Simulation summary

r2SCAN meta-GGA predicts that a Zn atom (bonded to 4 O; 3.24 Å from the defect) at interstitial H (charge +1; as a hydroxyl; nearest metals Ga at 2.3 Å, Ga at 2.7 Å, In at 2.8 Å, Zn at 2.9 Å and In at 3.0 Å) in InGaZnO₄ (amorphous, quench rate = 3 K/ps) (remark: not checked against measurements; a learned potential made the glass; includes a lasting rearrangement of the glass; without the cell's charged background, about 0.2 eV higher per unit of positive charge; with the core hole its sign may differ) has an initial-state contribution to the Zn 1s binding energy shift from the average over Zn atoms in the defect-free film of 0.00 eV and an initial-state chemical shift of the Zn 1s XPS binding energy from the same atom's defect-free value of -0.05 eV.